Calculated properties

gaseous TiF4, partial pressure 10 Pa in 100 Pa of N2 by unimolecular rate theory on ωB97M-V//PBE0-D3(BJ) (remark: this method missed its lab check on main-group rates) → lg(k_upper / s⁻¹) at 100 °C, one-step unimolecular decomposition, sum over channels -58.0, lg(k_upper / s⁻¹) at 200 °C, one-step unimolecular decomposition, sum over channels -42.3, lg(k_upper / s⁻¹) at 300 °C, one-step unimolecular decomposition, sum over channels -32.2, lg(k_upper / s⁻¹) at 400 °C, one-step unimolecular decomposition, sum over channels -25.2
gaseous N(CH3)3, partial pressure 10 Pa in 100 Pa of N2 by unimolecular rate theory on CCSD(T)//PBE0-D3(BJ) (remark: the same calculation in ωB97M-V missed its lab check on main-group rates) → lg(k_upper / s⁻¹) at 100 °C, one-step unimolecular decomposition, sum over channels -25.9, lg(k_upper / s⁻¹) at 200 °C, one-step unimolecular decomposition, sum over channels -16.3, lg(k_upper / s⁻¹) at 300 °C, one-step unimolecular decomposition, sum over channels -10.0, lg(k_upper / s⁻¹) at 400 °C, one-step unimolecular decomposition, sum over channels -5.7, lower bound on decomposition temperature T_dec, defined by a total one-step unimolecular rate of 0.01 s⁻¹ 520 °C